First-principles data

According to DFT (LDA), monoclinic SnSi5GeC5 (space group Pm) (remark: doubtful: it includes the strain energy of another functional's geometry) has an E_form of 0.22 eV per atom.
According to BLYP, L10 NiCu (remark: doubtful) has a DOS within ~0.2 eV of EF of 1.244 states/eV per atom.